Within optB88-vdW//rev-vdW-DF2, the reaction Ir(acac)* → Ir* + acac* on Ir(211) (acac: acetylacetonate) (remark: this method puts whole depositions too far uphill) is found to have a Δ$_{r}$E for separately adsorbed species of -0.15 eV.
Within detailed balance with unit sticking on optB88-vdW//rev-vdW-DF2, CpH adsorbed on Ru/Si-terminated CsCl-type RuSi(110) (remark: the same calculation in rev-vdW-DF2 missed its lab check on binding energies) is found to have a log10 k$_{des}$ (s⁻¹) at 200 °C of 5.3, a log10 k$_{des}$ (s⁻¹) at 300 °C of 7.5 and a log10 k$_{des}$ (s⁻¹) at 400 °C of 9.0.
Within RPBE//r2SCAN+rVV10, the etch step (*N)2(*NH)Si(NH2) + HF(g) → (*N)2(*NH)SiF + NH3(g) (HF replacing NH2) on beta-Si$_{3}$N$_{4}$ (0001) surface bearing 6.0 NH$_{2}$ and 6.0 NH per nm² (1.50 nm² slab cell) (remark: not checked against measurements) is found to have an E$_{ads}$ before reaction (negative = bound) of -0.50 eV, an energy of reaction between the separated reactants and the separated products of -1.14 eV, an energy of the adsorbed products relative to the separated reactants, before desorption of -1.18 eV and a ΔE$_{des}$ of the gaseous product of 0.04 eV.
Within ωB97M-V//ωB97X-D3(BJ), gaseous CH3OO⁺ (triplet, cation of: methylperoxyl radical) (remark: the singlet is spin-contaminated, so the true gap may differ much; the ion is at best metastable) is found to have a singlet–triplet electronic energy gap (E$_{S}$ − E$_{T}$) of 0.24 eV.
The N–vacancy complex (N$_{O}$–V$_{O}$) in baddeleyite-type HfO$_{2}$ (charge 0, spin 1/2, on the O site with 4 Hf at a mean 2.20 Å and the O site with 3 Hf at a mean 2.08 Å, about C1 symmetry, nucleus: Hf with 5 O at 2.05 to 2.25 Å and 1 N at 2.08 Å, 3.44 Å from the atom with the most spin) was studied in HSE06 (remark: hardly checked against measurements for such a metal; the orbital term is left out, and may be large; the isotropic part lacks core polarization), where its smallest-magnitude principal value of the ¹⁷⁷Hf hyperfine tensor equals 27.5 MHz, its ¹⁷⁷Hf HFC principal value A$_{ii}$ (second largest in magnitude) equals 31.8 MHz and its principal component of A(¹⁷⁷Hf) with the largest absolute value equals 51.7 MHz.
interstitial C near the interface of SiO2 on the polar faces of 4H-SiC (6.8 Å into the 4H-SiC from interface 1, the Si face, (0001), of 4H-SiC against SiO2, bonded to 1 C + 2 Si at charge +2, bonded to 1 C + 3 Si at charge -2) was studied in HSE06 (remark: one site in one model; this method missed its lab check), where its Hubbard U of the defect level, U_eff, with q = 0 as the middle charge state equals 0.69 eV and its Hubbard U of the defect level, U_eff, with q = -1 as the middle charge state equals 0.37 eV.
the product complex of the gas-phase reaction Hf(CH3)2Cp2 + SiH(OSiH3)3 → Hf(Si(OSiH3)3)(CH3)2Cp + CpH (singlet; second reactant: a molecular model of a hydride; surface modeled: silica) was studied in PBE0-D3(BJ)//ωB97X-D3(BJ) (remark: not checked against measurements), where its 298 K enthalpy referenced to the isolated reactants equals 171.0 kJ mol⁻¹.
cleavage of CH$_{2}$NC(CH$_{3}$)NC* into CH$_{3}$CNCH$_{2}$* and CN* on δ-Ni$_{2}$Si(100) terminated by Ni (axis convention b < a < c) was studied in optB88-vdW//rev-vdW-DF2 (remark: the same calculation in rev-vdW-DF2 missed its lab check), where its energy barrier for the surface reaction from the adsorbed initial state equals 0.65 eV.
Within RPBE ΔSCF on r2SCAN+rVV10 geometries, a surface Mo atom (bonded to 10 Mo, and to Cl of the adsorbate; level with the adsorbate-free surface's top heavy atom; one of 6 alike) beside reacted PCl3 (split into P (on Mo) and 3 × Cl (on Mo)) on bare Mo(110) (coverage 0.89 per nm²) (remark: its lab check passed, but had no case like this; other products may be lower) is found to have an E$_{B}$(Mo 3d5/2) (E$_{F}$ = 0, calibrated to one experimental line) of 227.73 eV and a molybdenum 3d5/2 core-electron binding energy shift (ΔCEBE) from the same level in the substrate of -0.17 eV.
the aqueous cleavage of the Si-H bond of Si(SiH3)(PH2)(OH)-H (a cluster model of silicon with phosphorus) by HF (with 3 extra explicit water molecules and 1 M etchant, via an associative route other than the lowest route identified) was studied in ωB97M-V/SMD//B3LYP-D4 (remark: this method missed its lab check; a structure keeps a stray imaginary mode), where its free energy of activation ΔG$_{act}$ (25 °C, max. rise from reactants or any prior minimum) equals 71.6 kJ mol⁻¹.
the elementary step MoOCl$_{4}$* → MoCl$_{4}$* + O* on β-Mo$_{2}$N(001) (Mo/N termination) was studied in r2SCAN+rVV10//rev-vdW-DF2 (remark: the same calculation in rev-vdW-DF2 missed its lab check; may include the slab's own magnetism; it probably has a faster way to split), where its energy barrier for the surface reaction from the adsorbed initial state equals 1.34 eV and its saddle-point energy with respect to the gaseous reactant equals -5.65 eV.
Within optB88-vdW//rev-vdW-DF2, the reaction Rh(CH2CHCHCH2)Cp(g) + 5/11 (CH3)3CNH2(g) → Rh(s) + 57/22 CH2CHCHCH2(g) + 5/11 HCN(g) (remark: this method missed its lab check, putting depositions too far uphill) is found to have an E$_{elec}$(products) − E$_{elec}$(reactants) of 1.51 eV, a reaction Gibbs energy at 200 °C with all gaseous species at partial pressures of 1 bar of -0.11 eV, a reaction Gibbs energy at 300 °C with all gaseous species at partial pressures of 1 bar of -0.42 eV and a reaction Gibbs energy at 400 °C with all gaseous species at partial pressures of 1 bar of -0.72 eV.
the gas-phase dipolar dissociation SiCl$_{3}$(OSiH$_{3}$) + e⁻ → SiCl$_{3}$⁻ + SiH$_{3}$O⁺ (rearranged) + e⁻ was studied in ωB97M-V//ωB97X-D3(BJ) (remark: not checked against measurements), where its thermochemical onset at 0 K equals 8.90 eV.
An O atom (bonded to 2 In and 2 Zn at 1.92 to 2.46 Å) in amorphous InGaZnO4 of low density (4.75 g/cm³) (defect-free, quenched sample 2) was studied in LAK on r2SCAN geometries (remark: such values missed their lab check; a learned potential made the glass), where its ¹⁷O NMR quadrupolar coupling parameter C_Q equals 3.40 MHz.
Within HSE06 ΔSCF on r2SCAN geometries, an O atom (neighbours Zn at 1.89 Å (which has 4 O), In at 2.06 Å (5 O), In at 2.14 Å (5 O), In at 2.52 Å (6 O); 3.4 Å from the defect) at an O vacancy (charge 0; the missing O was bonded to 2 In, 1 Ga and 1 Zn; nearest metals In at 1.5 Å, In at 1.7 Å, Ga at 2.3 Å, Zn at 2.9 Å and Ga at 3.4 Å) in amorphous In-Ga-Zn-O (In:Ga:Zn = 3:1:2) (remark: not checked against measurements; a learned potential made the glass; includes a lasting rearrangement of the glass) is found to have an O 1s core-level binding energy shift relative to the O average in the defect-free film of -0.25 eV.
Within r2SCAN on r2SCAN+rVV10 geometries, a surface Si atom (bonded to 3 Si, and to O of the adsorbate; level with the adsorbate-free surface's top heavy atom) beside reacted HCHO (turned into CH3O (with H from the slab, on Si)) on Si(100)-(2×1), with one H on each dimer atom (coverage 0.85 per nm²) (remark: other products may be lower) is found to have a Si Bader charge (ground state) of 0.94 e and a net Bader charge of the core-ionized silicon atom, core-hole charge included of -0.23 e.
Within r²SCAN, O vacancy with added N near the amorphous HfO$_{2}$/amorphous In$_{3}$GaZn$_{2}$O$_{8}$ interface (at a depth of 0.5 Å in amorphous In$_{3}$GaZn$_{2}$O$_{8}$ from interface 1) (remark: one site in one model; a metastable level in HSE06; the glass itself may hold the carrier; the same calculation in HSE06 missed its lab check) is found to have a Fermi level above the amorphous In$_{3}$GaZn$_{2}$O$_{8}$ VBM at which charge states +1 and 0 have equal formation energy of 0.14 eV.
The coherent twin boundary on (111) in AlN (F$\bar{4}$3m) (twinned by rotation, not reflection, boundary recurring every 36 Å) was studied in HSE06 on r2SCAN geometries (remark: not checked against measurements), where its computed energy gap E$_{g}$ of the pristine crystal (no fault) equals 4.544 eV.
Within ωB97M-V/C-PCM//B3LYP-D4, the aqueous cleavage of the Hf-O bond of Hf(OH)3-OSi(OH)3 (a cluster model of a silicate of Hf) by H3PO4 (3 further explicit waters, etchant at 1 mol/L, a path on which the metal first binds the new group) (remark: this method missed its lab check; the change with temperature is unreliable; the metal has fewer neighbors than in many solids, so may react far more easily than its film; the metal may hold too few waters; ωB97M-V's barriers on metals are below measured ones; forms with a further bridge, which can be much lower, were left out) is found to have a log₁₀(k$_{TST}$/s⁻¹) per bond (80 °C, [etchant] = 1 M) of 4.6 and a log₁₀(k$_{TST}$/s⁻¹) per bond (160 °C, [etchant] = 1 M) of 6.0.
the dissociation step *CHCHC → *CHC + *CH on the (111) facet of Ni was studied in rev-vdW-DF2 (remark: this method missed its lab check), where its energy barrier for the surface reaction from the adsorbed initial state equals 0.92 eV.
the reaction CH2NCH2* → CH2NCH* + H* on Si-terminated tetragonal WSi2(112) was studied in optB88-vdW//rev-vdW-DF2 (remark: not checked against measurements), where its Δ$_{r}$E for separately adsorbed species equals 0.27 eV.
BaCu$_{2}$P$_{4}$ (Fddd) (r2SCAN-optimized geometry with lattice parameters a < b < c) was studied in r2SCAN + Boltzmann transport with a constant relaxation time (remark: this method missed its lab check on Hall coefficients for a constant mean free path), where its 295 K ordinary Hall coeff. (low field, B along a, − for electrons, + for holes) equals -13.0 ×10⁻¹⁰ m³/C, its low-field ordinary Hall constant at 295 K for a field applied along the b direction (positive if hole-like) equals 9.01 ×10⁻¹⁰ m³/C, its R$_{H}$ (ordinary, B → 0, B ∥ c, T = 295 K, negative if electron-like) equals 4.58 ×10⁻¹⁰ m³/C and its 295 K ordinary Hall coeff. (low field, avg. over directions, − for electrons, + for holes) equals 0.205 ×10⁻¹⁰ m³/C.
Within ωB97M-V//ωB97X-D3(BJ), the gas-phase dissociation Se(NH2)(OiPr) → Se(OiPr) + NH2 (remark: not checked against measurements) is found to have a D_0 of 2.55 eV.
Within r2SCAN-D4//ωB97X-D3(BJ), the gas-phase dissociative electron attachment e⁻ + GeMeCl3 → GeMeCl2⁻ + Cl (remark: not checked against measurements) is found to have a thermochemical onset at 0 K of 1.19 eV.
Within r2SCAN+rVV10, a freestanding HfO$_{2}$ membrane with (001) faces and 6 cation layers, derived from the polar oIII polymorph (Pca2_1) (polar axis c, 1×2 cell, with 2 × (OH⁻ added on the positive face and H⁺ added on the negative face), doped with 1 La for Hf and 1 F for O per 52 Å² cell, dopants in the outermost cation layer at the polarization's positive face) (remark: not checked against measurements) is found to have a shortest lanthanum–fluorine distance of 2.66 Å and an avg. bond-vector change (far from dopants) of 0.01 Å.
Within ωB97M-V//ωB97X-D3(BJ), gaseous AlMe2(OAc) (name: (acetato)dimethylaluminium) (remark: not checked against measurements) is found to have an IP_vert of 9.72 eV and an adiabatic ionisation potential (AIP) of 8.85 eV.
Interstitial Mo in zinc-blende InAs (F-43m) was studied in r2SCAN+rVV10 with HSE06 band edges (remark: a lower state may be missing; a charge may not be stable; a further charge may be stable; this method missed its lab check), where its highest thermodynamically stable charge state equals 3 e.
Within scalar-relativistic ωB97M-V, a single gas-phase pair of neutral Al and As atoms (lowest electronic state found, classical scattering, repulsive part of the potential, vs. center-of-mass energy) (remark: not checked against measurements) is found to have a momentum transfer cross-section σ$_{mt}$ at a collision energy of 100 eV of 3.16 Å², a momentum transfer cross-section σ$_{mt}$ at a collision energy of 300 eV of 1.83 Å², a momentum transfer cross-section σ$_{mt}$ at a collision energy of 1000 eV of 0.926 Å² and a momentum transfer cross-section σ$_{mt}$ at a collision energy of 3000 eV of 0.426 Å².
The reaction MoF6 → MoF5* + F* at a full inhibitor layer of (dimethylamino)trimethylsilane (bound by SiMe3(NMe2) + H* → SiC3H9* + C2H7N; 2.8 per nm²) on OH-terminated amorphous SiO$_{2}$ (4.1 OH nm⁻²) (at a gas pressure of 10 Pa, in a 1.45 nm² simulation cell) was studied in transition-state theory on r2SCAN+rVV10 (remark: not checked against measurements; from a constrained structure, not a true saddle; includes a rearrangement of the surface; one patch of a glass that a learned potential made; the slab has a lower form; with estimated vibrations), where its log10(ν / s⁻¹) of the reaction out of the adsorbed state at 400 °C equals 12.4 and its log10 of the forward rate constant from the adsorbed state (s⁻¹) at 400 °C equals 5.3.
Within r2SCAN with HSE06 band edges, Sn at the Li position (Sn$_{Li}$) in ferroelectric LiTaO$_{3}$ (remark: the host's gap is unsure) is found to have a transition level ε(3+/+) measured from the VBM of 4.06 eV and a transition level ε(3+/+) measured down from the CBM of 1.38 eV.
Within r2SCAN+rVV10, the reaction [C6H5N]H* + Ta(NtBu)(NMe2)3 → [C6H5N]Ta(NtBu)(NMe2)2* + HNMe2 (Ta(NtBu)(NMe2)3 = (tert-butylimido)tris(dimethylamido)tantalum) at a full inhibitor layer of aniline (bound by aniline → C6H6N* + ½ H2; 1.9 per nm²) on Ru (0001), bare (in-plane cell area 1.57 nm²) is found to have an atoms-in-molecules (AIM) charge of the reacting H atom at the transition state of 0.46 e and an atoms-in-molecules (AIM) charge of the reacting Ta atom at the transition state of 2.54 e.
dissociative electron attachment to gas-phase WCl$_{4}$(OH) forming OH⁻ and WCl$_{4}$ was studied in PBE0-D3(BJ)//ωB97X-D3(BJ) (remark: not checked against measurements), where its thermochemical onset at 0 K equals 1.88 eV.